[r²SCAN] Pt8As [I4/mmm]: ratio of absorption cross-section to particle volume for a small sphere suspended in water at wavelengths of 400 to 700 nm = 9.7 μm²/μm³, ratio of absorption cross-section to particle volume for a small sphere suspended in water at wavelengths of 700 to 1350 nm = 2.5 μm²/μm³
[r2SCAN with spin–orbit coupling] Ba2CeBe2As4 [C2/m]: valence-band spin splitting = 0.00 meV, spin-splitting parameter α of the valence band = 0.00 eV Å, spin splitting of the conduction band = 0.00 meV, spin-splitting coefficient α for conduction electrons = 0.00 eV Å
[r2SCAN+U] Na5W14O44 [P-1]: E_f = -2.22 eV atom⁻¹
[r²SCAN] Sc3Ru3Sn2Si [P-62m] (remark: metallic, and in good metals electrons carry most of the heat): B/G ratio = 2.04, compressional wave velocity = 5.46 km s⁻¹, transverse speed of sound = 2.97 km s⁻¹, average sound speed v_avg = 3.31 km s⁻¹, Debye temperature = 380 K, minimum phonon thermal conductivity = 0.94 W/(m·K)
[r²SCAN] CrNiSb2 [P-3m1]: L* = 77, a* value = 2, color parameter b* = 5, C*ab = 5
[r2SCAN+U+rVV10] K2CoBr4 [P21/m]: calculated electronic band gap = 3.28 eV
[r²SCAN] CoV2Se4 [C2/m]: me* (DOS) = 1.5 m_0, effective conduction band density of states (300 K) = 4.8e+19 cm⁻³, separation between the lowest conduction band and the next one of the same spin = 0.00 eV, mh = 0.71 m_0, density of states effective mass of holes = 0.79 m_0, VB effective density of states at room temperature = 1.8e+19 cm⁻³
[HSE] Y2AgF7 [R-3m]: calculated electronic band gap = 4.70 eV